compound & symmetry & case & functional & result \\
\hline
Li$_2$CaS$_2$ & P-3m1 & - & r2SCAN+rVV10 & compression modulus 52 GPa \\
Y$_8$AlSi$_2$O$_{16}$(AsO$_4$) & P1 & - & r2SCAN meta-GGA & calculated E$_g$ 4.70 eV \\
Cu$_2$Ni$_2$Mo$_3$O$_{12}$ & C2/c & - & r2SCAN+U & rigidity modulus 28 GPa; Young modulus 73 GPa \\
W16Mo15Ru & Cm & - & r2SCAN meta-GGA & rigidity modulus 138 GPa; Young modulus 359 GPa \\
SnSbTeSI & R-3m & - & r2SCAN+rVV10 & ΔH$_f$ -0.33 eV atom⁻¹ \\
CuTiTaO$_5$ & Pnma & (001) facet, on: cation & r2SCAN meta-GGA & H$_2$O adsorption energy at a metal or metalloid cation site -1.25 eV; NH$_3$ adsorption energy at a metal or metalloid cation site -1.07 eV \\
Hg$_{36}$O$_{35}$(O$_3$) & C2 & - & HSE06 hybrid DFT & magnetic moment 0.00 μ_B/atom \\
Ba$_4$LaO$_5$ & I4 & - & r2SCAN meta-GGA & rigidity modulus 39 GPa; Young modulus 99 GPa \\